{"formula": "WOs3", "sg": "P63/mmc", "xc": "r²SCAN+rVV10", "magnetic moment [μB per atom]": 0.00}
{"formula": "Pd8Sn", "sg": "I4/mmm", "xc": "r²SCAN", "magnetic moment [μB per atom]": 0.00}
{"formula": "triclinic Zn15PbGe16As8P24", "sg": "P1, No. 1", "xc": "r²SCANh", "magnetic moment [μB per atom]": 0.00}
{"formula": "W10O29", "sg": "P2/m", "xc": "r²SCAN+U", "remark": "the magnetic order is undecided", "magnetic moment [μB per atom]": 0.01}
{"formula": "Ba2LaSbO6", "sg": "R-3", "xc": "HSE", "magnetic moment [μB per atom]": 0.00}
{"formula": "monoclinic HfCl4", "sg": "P2/c, No. 13", "xc": "r²SCAN", "magnetic moment [μB per atom]": 0.00}
{"formula": "rhombohedral Li2Ba2Zn15", "sg": "R-3m, No. 166", "xc": "r²SCAN+rVV10", "magnetic moment [μB per atom]": 0.00}
{"formula": "orthorhombic BaAlH5", "sg": "Pmn2_1, No. 31", "xc": "r²SCAN", "magnetic moment [μB per atom]": 0.00}